MgGa2Te4 (Aem2, #39) by HSE06 hybrid DFT -> calculated Eg 1.74 eV